DFT results

Formula & Space group & Case & Theory & Remark & Result \\
\hline
a shorted capacitor of wurtzite AlN (0001) between Ru(0001) electrodes & - & 8 cation planes thick, hcp Ru strained to fit the film, abrupt single-domain model, with 1/3 N added for each outermost cation at its top interface, polarized away from the top interface & PBEsol on r2SCAN+rVV10 geometries & not checked against measurements; sensitive to the k-mesh in the reference capacitor & top-interface CBO shift from the stoichiometric-interface value -0.48 eV \\
single iridium adatom supported on monolayer HfSe2 in the 1T phase & - & - & HSE06+D3(BJ)//r2SCAN+rVV10 & the same calculation in r2SCAN+rVV10 missed its lab check on metal adatoms & E_ads (vs. isolated atom, negative = bound) -4.782 eV \\
a-InGaZnO (In:Ga:Zn = 2:1:2) & - & O atom (of a hydroxyl; neighbours Ga at 1.96 Å (which has 5 O), In at 2.26 Å (6 O), In at 2.26 Å (6 O); H at 1.004 Å; 1.0 Å from the defect) at interstitial H (charge +1; as a hydroxyl; nearest metals Ga at 2.5 Å, Ga at 2.5 Å, Zn at 2.6 Å, In at 2.7 Å and In at 2.7 Å), broadened by 1 eV, energy scale aligned to the experimental peak of ZnO & LAK with a full core hole on r2SCAN geometries & not checked against measurements; a learned potential made the glass; includes a lasting rearrangement of the glass & O K-edge absorption cross section at the 1st of 2 peaks 0.84 Mb; O K-edge absorption cross section at the 2nd of 2 peaks 1.54 Mb \\
clean Si0.5Ge0.5(100)-p(2×2) with buckled dimers & - & etch step CH3F(g) → CH3 (on 1 Ge) + F (on 1 Si) (CH3F breaking its C-F bond), A_cell = 1.22 nm² & transition-state theory on rev-vdW-DF2//r2SCAN+rVV10 & not checked against measurements; one random arrangement of the alloy & base-10 logarithm of the reaction rate in s⁻¹ per unoccupied site, starting from the gaseous reactant at 1 Torr and 25 °C 3.3; base-10 logarithm of the reaction rate in s⁻¹ per unoccupied site, starting from the gaseous reactant at 1 Torr and 250 °C 2.8; base-10 logarithm of the reaction rate in s⁻¹ per unoccupied site, starting from the gaseous reactant at 1 Torr and 600 °C 2.8; decadic logarithm of the barrier-crossing rate constant in s⁻¹ from the adsorbed state at 25 °C 8.9; decadic logarithm of the barrier-crossing rate constant in s⁻¹ from the adsorbed state at 250 °C 10.4; decadic logarithm of the barrier-crossing rate constant in s⁻¹ from the adsorbed state at 600 °C 11.3 \\
adsorbate-free Ni(111) surface & - & ordered monolayer of the carboxylic acid C13H10O2 (R-COOH → RCOO* + ½ H2, R = biphenyl-4-yl), 3.85 molecules/nm², 2 per cell & BEEF-vdW on rev-vdW-DF2 geometries & this kind of calculation missed its lab check; such changes were mostly too negative & work function shift ΔΦ on coating -1.34 eV \\
the reaction Al(C2H5)2Cl* → Al(C2H5)Cl* + C2H5* on Al/Co-terminated CoAl(110) & - & - & harmonic transition-state theory on RPBE//rev-vdW-DF2 & - & base-10 logarithm of the reactive sticking coefficient at 300 °C -2.6 \\
clean (10-10) surface of AlN & - & C atom (bonded to 3 H and C; C-C 1.53 Å; one of 3 alike) of intact adsorbed SiH3(NiPr2), areal coverage of 1.08 per square nanometer & HSE06 ΔSCF on r2SCAN+rVV10 geometries & not checked against measurements; at best metastable, as a reacted form is lower & ΔBE(C 1s) vs. C bonded to 3 H and C in SiH3(NiPr2)(g) 0.38 eV \\
interstitial O near the interface of amorphous HfO2 on amorphous InGaZnO4 & - & 5.9 Å into the amorphous InGaZnO4 from interface 2, bonded to 1 In + 1 O + 1 Zn at charge 0, bonded to 1 Ga + 1 In + 1 Zn at charge -2 & HSE06 hybrid DFT & one site in one model; its depth differs with its charge & total spin moment in charge state -2 0.00 Bohr magnetons; closest-neighbor bond length of the O atom, to Ga, charge state -2 1.891 Å; IAO charge of the O atom, charge state -2 -0.96 e \\
a-HfO2 (6.7 OH/nm²) & - & O atom (in C4H10AlO; bonded to C and Al, and to Hf of the surface) of the adsorbed product of the step O-H* + AlMe2(OiPr) → O-AlMe(OiPr)* + CH4, areal coverage of 0.84 per square nanometer & r2SCAN on r2SCAN+rVV10 geometries & one small patch, and a learned potential made the glass; the product may have lower forms & net Bader charge of the oxygen atom in the ground state -1.36 e; Bader charge of O with the core hole (hole charge included) -0.79 e; increase in the adsorbate's Bader electron population with the core hole (an overestimate of the charge transfer) 0.18 \\
ZnTe & F-43m & interstitial H next to interstitial H, charge 0, nearly D2d symmetry, local vibrational mode: the highest of 4, mainly a stretch of H-H & r2SCAN meta-GGA & - & harm. freq. 4229 cm⁻¹; harmonic vibrational frequency (64-site supercell, single k-point) 4245 cm⁻¹; ω_harm (H → D at both defect H sites) 2992 cm⁻¹ \\
Al8SbAs7 & F-43m, No. 216 & Co_Al, ordered alloy, 16e site, 3As+1Sb neighbours, mean bond 2.49 Å, Co at -0.55 eV and Al at -0.53 eV relative to their elemental phases, under the growth that favours the defect most & r2SCAN with HSE06 band edges & not checked against measurements & ΔEf(q = +2) with the Fermi energy at the VBM 2.17 eV; ΔEf(q = 0) with the Fermi energy at the VBM 2.02 eV; ΔEf(q = -1) with the Fermi energy at the VBM 2.78 eV; ΔEf(q = -2) with the Fermi energy at the VBM 4.83 eV; E_form (EF at midgap) 1.96 eV \\
bare MgO(100) & - & W atom (bonded to 4 N, and to O of the surface) of intact adsorbed W(NtBu)2(NMe2)2, coverage 0.57 per nm² & r2SCAN+rVV10 & - & shortest W–N bond length 1.77 Å; largest bonded W–N distance 2.13 Å; tungsten–oxygen bond distance to the surface 2.12 Å; vertical distance above the highest heavy atom of the adsorbate-free surface 2.6 Å \\